| Crystal | Symmetry | Case | Method | Result |
|---|---|---|---|---|
| Al$_2$CuF$_2$Li$_3$O$_4$ | P$\bar{3}$m1, #164 | - | hybrid DFT (HSE06) | calculated band gap 3.3 eV |
| lanthanum oxynitrate (LaO(NO$_3$)) | Amm2, #38 | - | DFT (r2SCAN) | calculated band gap 1.8 eV |
| nickel tellurite (NiTeO$_3$) | P6$_3$, #173 | - | r2SCAN+U | lead of parallel spins over the best other order -2 meV per magnetic atom |
| columbite titanium dioxide | - | - | DFT (r2SCAN) | net moment 0.0 μB per atom |
| Pa4SeS | P4/nmm | - | r2SCAN+D4 | energy of formation -0.8 eV per atom |
| ClF$_6$LaTi | P6$_3$/mmc, #194 | - | DFT (r2SCAN) | bulk modulus 81 GPa |
| N$_2$SeZr$_2$ | Immm, #71 | - | hybrid DFT (HSE06) | calculated least direct gap 2.46 eV; calculated band gap with spin-orbit coupling 2.44 eV; density 5.40 g/cm³; energy above competing phases 52 meV/atom |
| La8PdTa6MoO32 | P1 | - | r2SCANh | volume 14 Å³ per atom |
| Cs4ZnSe3 | P21/m | - | r2SCAN+rVV10 | shear modulus 6 GPa; Young's modulus 17 GPa |
| BaKSiTe$_3$ | C2/m, #12 | - | DFT (r2SCAN) | net moment 0.0 μB per atom |
| La$_5$Si$_3$ | P6$_3$/mcm, #193 | (11$\bar{2}$2)-oriented surface | DFT (r2SCAN) | surface energy 0.9 J/m² |
| C$_3$Nb$_2$Sc | P$\bar{3}$m1, #164 | - | DFT (r2SCAN) | net moment 0.0 μB per atom |